Simulation summary

At the r2SCAN+U shifted to the HSE06 gap level, U₃LiO₈ (space group Amm2) shows a direct-transition absorption onset at α = 1 × 10⁴ cm⁻¹ of 3.67 eV, a calculated onset–gap separation (E_onset − E_gap) of 0.22 eV, a direct-transition absorption onset at α = 10 × 10⁴ cm⁻¹ of 4.53 eV, an α_direct at λ = 589 nm of 0.00 per μm and a theoretical maximum power conversion efficiency of a 0.5 μm thick solar cell from direct absorption of 0.8 %.
According to r2SCAN, Mo₆VTa (space group P4/mmm) has a Fermi-level DOS including spin-orbit effects of 0.48 per eV per atom.
According to r2SCAN, Sc2CoNiAl4 (space group Amm2) has a calculated band gap of 0.00 eV.
At the r2SCAN level, Pt₂VTa (space group P4/mmm) shows an electron occupation of the 5d subshell per tantalum atom of 4.0, an occupied Ta 5d band centre relative to E_F of -2.95 eV, an electron occupation of the 3d subshell per vanadium atom of 3.9, an occupied V 3d band centre relative to E_F of -1.63 eV, an electron occupation of the 5d subshell per platinum atom of 8.8 and an occupied Pt 5d band centre relative to E_F of -4.42 eV.
According to r2SCAN+rVV10, ordered Rb₀.₅K₁.₅S (space group Pmc2₁) has a density of states effective mass for electrons of 0.33 m_e, an effective density of states in the conduction band at 300 K of 4.8e+18 cm⁻³, an energy difference between the first and second conduction bands of 1.20 eV, a hole mass of 4.1 m_e, a valence band DOS mass of 4.2 m_e and a N_v at 300 K of 2.2e+20 cm⁻³.
Experiment gives Li2In2SiS6 (Cc) a band gap of 3.61 eV. According to HSE06, Li2In2SiS6 (space group Cc) has a calculated minimum direct band gap of 3.26 eV and a calculated band gap with SOC of 3.26 eV.
According to r2SCAN+rVV10, Rb₃HCl₂ (space group P3̄m1) has a density of states effective mass for electrons of 0.48 m_e, an effective density of states in the conduction band at 300 K of 8.4e+18 cm⁻³, an energy difference between the first and second conduction bands of 1.20 eV, a hole mass of 8.4 m_e, a valence band DOS mass of 13 m_e and a N_v at 300 K of 1.2e+21 cm⁻³.
At the r2SCAN level, GaPdY (space group P6̄2m) shows a mean Bader basin volume V_Bader of Y of 15.2 Å³, a mean Bader basin volume V_Bader of Pd of 24.0 Å³ and a mean Bader basin volume V_Bader of Ga of 19.5 Å³.
According to r2SCAN, AlZnPt₂Ca₂ (space group Ibam) has a g(E_F) of 0.42 per eV per atom.
At the r2SCAN+rVV10 level, KI₂ (space group C2/m) shows a K_0 of 11 GPa.
At the r2SCAN level, Ni₅Sr₂Si₄ (space group C2/m) shows an electric field gradient (EFG) V_zz at strontium nuclei of -2.87 ×10²¹ V/m², an EFG asymmetry parameter η at the Sr site of 0.06, a magnitude of C_Q(Sr) of 21.2 MHz and a highest zero-field quadrupole resonance frequency of the Sr nuclei of 3.53 MHz.
At the r2SCAN level, PdBaGe₂ (space group Pmmn) shows a ħω_p of 3.94 eV, an RMS Fermi velocity of 7.04 ×10⁵ m/s, a ρλ of 23.3 ×10⁻¹⁶ Ω m², a smallest principal plasma frequency of 1.24 eV, a maximum plasma frequency of 5.03 eV and a ρλ product along the best axis of 14.8 ×10⁻¹⁶ Ω m².
At the r2SCAN+U+rVV10 level, MnNaI₃ (space group P2₁/m) shows a hole eff. mass (b direction) of 1.8 m_e, an effective mass of holes at an angle of 12° to [101] of 10 m_e and an effective mass of holes at an angle of 8° to [101̄] of 22 m_e.
At the r2SCAN+rVV10 level, BaTeS₂ (space group Imm2) shows a ratio of bulk modulus to shear modulus of 2.35, a P-wave velocity V_P of 3.09 km s⁻¹, a transverse speed of sound of 1.61 km s⁻¹, a mean acoustic wave velocity of 1.80 km s⁻¹, a Debye temperature of 172 K and a lower limit of lattice thermal conductivity of 0.36 W/m-K.
According to r2SCAN, Rh₂Ni₂GeSi (space group P4mm) has an interband imaginary permittivity ε″ at 0.5 eV of 47, an interband imaginary permittivity ε″ at 0.75 eV of 40, an interband imaginary permittivity ε″ at 1 eV of 28, an interband imaginary permittivity ε″ at 1.25 eV of 21, an interband imaginary permittivity ε″ at 1.5 eV of 18 and an interband imaginary permittivity ε″ at 2 eV of 18.
According to r2SCAN, WV₁₄Zr (space group Cmmm) has an atomic volume of 14.3 Å3/atom.
At the r2SCAN+rVV10 level, Re₃Se₄Cl (space group P1̄) shows a mean atoms-in-molecules (AIM) charge on Re of 0.76 e, a mean atoms-in-molecules (AIM) charge on Se of -0.43 e and a mean atoms-in-molecules (AIM) charge on Cl of -0.56 e.
According to r2SCAN+U, NiGdRbO₃ (space group Cmcm) has an E_form of -2.22 eV atom⁻¹.
At the r2SCAN level, Sr2Pd6InP (space group Pmmn) shows a ħω_p of 2.50 eV, an RMS Fermi velocity of 3.53 ×10⁵ m/s, a ρλ of 30.4 ×10⁻¹⁶ Ω m², a smallest principal plasma frequency of 2.42 eV, a maximum plasma frequency of 2.61 eV and a ρλ product along the best axis of 30.2 ×10⁻¹⁶ Ω m².
At the r2SCAN level, Mg4CuAu2 (space group R-3m) shows a g(E_F) of 0.28 per eV per atom.
At the r2SCAN level, Pd₄Ba₃Ge₄ (space group Immm) shows an interband imaginary permittivity ε″ at 0.5 eV of 37, an interband imaginary permittivity ε″ at 0.75 eV of 26, an interband imaginary permittivity ε″ at 1 eV of 37, an interband imaginary permittivity ε″ at 1.25 eV of 28, an interband imaginary permittivity ε″ at 1.5 eV of 18 and an interband imaginary permittivity ε″ at 2 eV of 8.7.
At the r2SCAN level, Hf2CuGe (space group P21/m) shows an electric field gradient (EFG) V_zz at copper nuclei of 1.50 ×10²¹ V/m², an EFG asymmetry parameter η at the Cu site of 0.88, a magnitude of C_Q(Cu) of 7.95 MHz, a highest zero-field quadrupole resonance frequency of the Cu nuclei of 4.46 MHz, an electric field gradient (EFG) V_zz at germanium nuclei of -0.78 ×10²¹ V/m² and an EFG asymmetry parameter η at the Ge site of 0.94.
According to r2SCAN+U, WCrO₃ (space group P2₁/c) has a band gap pressure coefficient of 17.9 meV/GPa, a calculated change in band gap per unit volumetric strain of -3.06 eV, a calculated volume deformation potential of the minimum direct band gap of -3.17 eV, a d ln M/d ln V of 0.52 and a hydrostatic bulk modulus of 171 GPa.
According to r2SCAN+rVV10, C₉H₅Cl₂NO (space group P2/c) has a mean atoms-in-molecules (AIM) charge on C of 0.22 e, a mean atoms-in-molecules (AIM) charge on H of 0.20 e, a mean atoms-in-molecules (AIM) charge on O of -1.22 e, a mean atoms-in-molecules (AIM) charge on N of -1.32 e and a mean atoms-in-molecules (AIM) charge on Cl of -0.23 e.